DFT results

r²SCAN on r²SCAN+rVV10 geometries predicts that one Cl2 molecule in Si32C16O48H32 supercell representing OSG (SiCOH) with one CH2 bridge per three oxygen bridges (remark: not checked against measurements; the glass is a bond-switching model; for the intact gas, which may also react with the glass; may be too low, as a cell with no path isn't counted; in some cells one of the path's saddles is unconfirmed, so the barrier may be too low) has a median permeation barrier over 2 cells (highest point on the lowest-barrier path through the glass, relative to the free gas) of 2.76 eV and a median diffusion activation energy ED (2 cells, maximum along the most favourable pathway through the glass, measured from the most stable site) of 2.91 eV.
PBE0-D3(BJ) on r²SCAN+rVV10 geometries predicts that one HCl molecule in amorphous Si-O-C network in which 9% of the atoms are C and none are H (model stoichiometry Si42C10O64) (one amorphous cell, at its Si12C1O11 ring bottleneck, nearest atom 2.72 Å from the center in the gas-free matrix, minimum penetrant–matrix distance H–O 1.94 Å) (remark: not checked against measurements; the glass is a bond-switching model; for the intact gas, which may also react with the glass; the top is approximate, as no saddle converged) has a permeation activation energy EP (maximum along the most favorable pathway through the glass, measured from the free gas) of -0.18 eV and a diffusion barrier (highest point on the lowest-barrier path through the glass, relative to the lowest-energy site) of 0.25 eV.
PBE0-D3(BJ) on r²SCAN+rVV10 geometries predicts that one Cl2 molecule in low-density amorphous SiO2 (at the migration bottleneck of one glass model, inside a ring with 10 Si and 10 O members, centred 2.78 Å from the nearest atom before gas insertion, tightest contact 2.86 Å from guest Cl to host O) (remark: not checked against measurements; the glass is a bond-switching model) has a permeation activation energy EP (maximum along the most favorable pathway through the glass, measured from the free gas) of -0.09 eV and a diffusion barrier (highest point on the lowest-barrier path through the glass, relative to the lowest-energy site) of 0.41 eV.
PBE0-D3(BJ) on r²SCAN+rVV10 geometries predicts that one triplet O2 molecule in amorphous Si40C44H60 (SiC:H, [H] = 42 at.%) (at the bottleneck found in one amorphous cell, encircled by 9 Si and 9 C atoms, centered 1.66 Å from the closest unperturbed network atom, O and H making the closest contact at 1.87 Å) (remark: not checked against measurements; the glass is a bond-switching model; the search can miss sites where the gas takes an electron or reacts) has a permeation activation energy EP (maximum along the most favorable pathway through the glass, measured from the free gas) of 1.68 eV and a diffusion barrier (highest point on the lowest-barrier path through the glass, relative to the lowest-energy site) of 1.66 eV.